r2SCAN predicts that ThRh2Ge2 [I4/mmm, #139] (remark: metallic, and in good metals electrons carry most of the heat) has a Pugh's ductility index (B/G) of 2.14, a longitudinal sound velocity of 4.92 km s⁻¹, a speed of sound (transverse waves) of 2.64 km s⁻¹, a vm of 2.95 km s⁻¹, a Debye characteristic temperature of 334 K and a minimum phonon thermal conductivity of 0.82 W/(m·K).
r2SCAN+U predicts that Co3(SeO3)3·H2O [P-1, #2] has a Pugh's ductility index (B/G) of 1.80, a longitudinal sound velocity of 4.15 km s⁻¹, a speed of sound (transverse waves) of 2.34 km s⁻¹, a vm of 2.60 km s⁻¹, a Debye characteristic temperature of 331 K and a minimum phonon thermal conductivity of 0.90 W/(m·K).
r2SCAN predicts that TiVWAl [F-43m, #216] (remark: metallic, and in good metals electrons carry most of the heat) has a Pugh's ductility index (B/G) of 2.05, a longitudinal sound velocity of 5.72 km s⁻¹, a speed of sound (transverse waves) of 3.11 km s⁻¹, a vm of 3.47 km s⁻¹, a Debye characteristic temperature of 418 K and a minimum phonon thermal conductivity of 1.1 W/(m·K).
r2SCAN predicts that Hf5Fe4Zn [P4/mmm, #123] (remark: metallic, and in good metals electrons carry most of the heat) has a Pugh's ductility index (B/G) of 1.99, a longitudinal sound velocity of 4.38 km s⁻¹, a speed of sound (transverse waves) of 2.40 km s⁻¹, a vm of 2.68 km s⁻¹, a Debye characteristic temperature of 317 K and a minimum phonon thermal conductivity of 0.81 W/(m·K).
r2SCAN predicts that Ca10Ge6F [I-42m, #121] (remark: metallic, and in good metals electrons carry most of the heat) has a Pugh's ductility index (B/G) of 1.67, a longitudinal sound velocity of 4.93 km s⁻¹, a speed of sound (transverse waves) of 2.84 km s⁻¹, a vm of 3.16 km s⁻¹, a Debye characteristic temperature of 319 K and a minimum phonon thermal conductivity of 0.68 W/(m·K).
r2SCAN gives Sr3Ga3NbSi2O14 [P321] a Pugh's ductility index (B/G) of 2.08, a longitudinal sound velocity of 6.07 km s⁻¹, a speed of sound (transverse waves) of 3.29 km s⁻¹, a vm of 3.67 km s⁻¹, a Debye characteristic temperature of 462 K and a minimum phonon thermal conductivity of 1.3 W/(m·K).
r2SCAN+rVV10 gives C6H8Cu2Mo3N6O10 [P-1] a Pugh's ductility index (B/G) of 2.61, a longitudinal sound velocity of 3.75 km s⁻¹, a speed of sound (transverse waves) of 1.89 km s⁻¹, a vm of 2.12 km s⁻¹, a Debye characteristic temperature of 283 K and a minimum phonon thermal conductivity of 0.84 W/(m·K).
r2SCAN+U predicts that In2Cr3O8 [C2/m, #12] has a Pugh's ductility index (B/G) of 2.79, a longitudinal sound velocity of 6.82 km s⁻¹, a speed of sound (transverse waves) of 3.36 km s⁻¹, a vm of 3.77 km s⁻¹, a Debye characteristic temperature of 502 K and a minimum phonon thermal conductivity of 1.5 W/(m·K).